HSE06 gives Cs2NaO8TlW2 in P-3m1, no. 164 a calculated VBM–CBM gap of 6.03 eV.

r²SCAN gives elpasolite F6K2NaV a theoretical density of 3.10 g/cm³, a ΔE vs. competing phases of -39 meV atom⁻¹ and a cohesive energy of 4.49 eV atom⁻¹.

r²SCAN+D4 gives C6H4O2NCl in P1, no. 1 a net magnetization of 0.00 μ_B/atom.

PBE gives LiAlO2 in Pna21 a calculated minimum vertical gap between the valence and conduction bands of 5.10 eV.

r²SCAN+rVV10 gives F3PbTl in R-3c, no. 167 a theoretical density of 7.73 g/cm³ and a cohesive energy of 3.85 eV atom⁻¹.

r²SCAN gives CoGeMn in P4/nmm, no. 129 a theoretical density of 7.53 g/cm³, a ΔE vs. competing phases of 45 meV atom⁻¹, a cohesive energy of 4.14 eV atom⁻¹ and a density of states at the Fermi level of 0.47 per eV per atom.

r²SCAN gives LaZnGa in P63mc a theoretical density of 6.55 g/cm³, a ΔE vs. competing phases of -17 meV atom⁻¹, a cohesive energy of 3.37 eV atom⁻¹ and a density of states at the Fermi level of 0.09 per eV per atom.

r²SCAN+rVV10 gives BaYAgS3 in C2/m a heat of formation of -1.91 eV atom⁻¹.